DFT results

According to r²SCAN molecular dynamics, the recoil ejection of Zr from the surface of initially bare monoclinic ZrO2(-111), then modified (O replaced by 2 Cl: 3.0 per nm²) (kick along the outward normal to the Zr atom, which has 4 Zr-O and 2 Zr-Cl bonds to the surface and lies 2.35 Å below the highest atom, 1.33 nm² cell at 0 K, one trajectory after a recoil of 20.5 eV, the departing fragment being the kicked atoms with any ligands that hung on them, less any that have broken away) (remark: may be off, as the trajectory didn't conserve energy well) has a peak binding force on the escaping fragment of 7.87 eV/Å and a rise of the departing fragment at the peak restoring force of 0.80 Å.